DFT results

Task: estimate the HSE06 result for orthorhombic SrScAgSSe2 (Cmcm, #63).
Answer: calculated VBM–CBM gap 1.94 eV

Task: estimate the WC result for a neutral Ta-on-Mo antisite (site 1 of 4) in TaMo4CN4 (P3m1) (40-atom cell).
Answer: density of electronic states g(E) within roughly 0.4 eV on either side of the Fermi level 0.382 states/eV per atom

Task: estimate the HSE06 result for LaYPt4Ni6 (Immm) (remark: doubtful: the run may have ended in a false, metastable or unconverged electronic or spin state).
Answer: magnetic moment 0.39 Bohr magnetons per atom

Task: estimate the MS-PBEl result for a tetragonal Pb4CdS5(100) slab (I4/m, #87) (9.2 Å film).
Answer: valence band maximum below the vacuum level 4.45 eV

Task: estimate the r2SCAN result for Au_i^× in monoclinic Pd3Au8 (C2/m, #12) (33-atom cell).
Answer: density of electronic states g(E) within roughly 0.4 eV on either side of the Fermi level 0.308 states/eV per atom

Q: What does HSE06 give for a triclinic FeCo4Ni7(001) slab (P-1, #2) (18.0 Å film)?
A: The magnetic moment is 1.38 Bohr magnetons per atom.

Task: estimate the PBEsol result for a tetragonal IrNi5Zn4(110) slab (P4/mmm, #123) (7.4 Å film).
Answer: surface energy γ 2.15 J/m^2

Task: estimate the r2SCAN result for Ba3Pd7In2 (C2/m).
Answer: density of electronic states g(E) within roughly 0.4 eV on either side of the Fermi level 0.410 states/eV per atom

Q: What does PBEsol give for a tetragonal YPd7Si2(100) slab (I4/mmm, #139) (4.0 Å film)?
A: The surface energy γ is 1.71 J/m^2.

Q: What does HSE06 give for Al_Zn^× (site 2 of 3) in tetragonal Ba2Zn4AlSn3 (P-4m2, #115) (30-atom cell)?
A: The density of electronic states g(E) within roughly 0.4 eV on either side of the Fermi level is 0.239 states/eV per atom.

Q: What does AM05 give for the (110) surface of Ba2Hf3O8 (C2/m) (11.4 Å film)?
A: The calculated Eg^dir is 4.053 eV.

Q: What does optB88-vdW give for P_Se (next to 1 Pt and 2 Sn) in monoclinic Sn2PtSe6 (C2/m, #12) (1 in 18) (remark: doubtful: it includes the strain energy of another functional's geometry)?
A: The substitution energy is 1.13 eV.

Task: estimate the PBEsol result for Co_Ag^× (next to 4 Ag, 4 Co and 4 Ir) in tetragonal IrCo3Ag3Cu (P-4m2, #115) (32-atom cell, from the pure elements).
Answer: energy of formation -0.36 eV

Task: estimate the HISS+SOC result for triclinic La3AuS6 (P-1, #2).
Answer: electron effective mass m* 1.05 m₀

Task: estimate the WC result for Pd_Se^× in 1T-PdSe2 (27-atom cell).
Answer: density of electronic states g(E) within roughly 0.4 eV on either side of the Fermi level 0.410 states/eV per atom

Q: What does PBEsol give for monoclinic CaLaAlS4 (P2_1/m, #11)?
A: The volume per atom is 22.6 Å³/atom.

Q: What does PBEsol give for In_Au in orthorhombic Sr5Au2Ag (Fmmm, #69) (1 in 8)?
A: The density of electronic states g(E) within roughly 0.4 eV on either side of the Fermi level is 0.721 states/eV per atom.

Task: estimate the optB88-vdW result for tetragonal SrMgZnGa2 (I-4m2, #119).
Answer: density of electronic states g(E) within roughly 0.2 eV on either side of the Fermi level 0.399 states/eV per atom

Q: What does PET-MAD-S 1.6 (machine-learned potential) give for Cl_B in monoclinic WB (C2/c, #15) (1 in 14)?
A: The substitution energy is 6.73 eV.

Q: What does PBEsol give for a trigonal Pt2Pd7(11-20) slab (P-31m, #162) (4.8 Å film)?
A: The surface energy γ is 1.96 J/m^2.

Task: estimate the SevenNet-l3i5+D3(BJ) (machine-learned potential) result for tetragonal Rb2MgCl2I2 (I4/mmm, #139).
Answer: elastic tensor component C44 4.89 GPa, isotropic Poisson ratio (VRH) 0.310, longitudinal sound velocity vl (polycrystalline) 2.986 km s⁻¹, polycrystalline transverse sound velocity 1.567 km s⁻¹ and θD^el 162.3 K

Task: estimate the r²SCAN+D4+SOC result for orthorhombic BaMgS2 (Pmmn, #59).
Answer: electron effective mass m* 0.49 m₀

Task: estimate the HISS+SOC result for an isolated sheet of orthorhombic TaMoS4 (Pmma, #51) (3 layers).
Answer: calculated VBM–CBM gap 0.00 eV

Q: What does LDA give for tetragonal Hf4FeSi (P4/mcc, #124)?
A: The density of electronic states g(E) within roughly 0.4 eV on either side of the Fermi level is 1.030 states/eV per atom.